First-principles data

| formula | case | functional | remark | harmonic frequency of the defect's highest localized mode with the host clamped [cm-1] | atoms-in-molecules (AIM) charge on that fluorine atom [e] |
|---|---|---|---|---|---|
| one F atom replacing one O atom in a-InGaZnO4 | charge -1, as a fluoride ion, with two electrons trapped near it, with F bonded to Ga at 1.87 Å, Zn at 2.29 Å, In at 2.29 Å | DFT (r2SCAN) | a learned potential made the glass; in a larger cell the conduction band may take its electrons | 468 | -0.80 |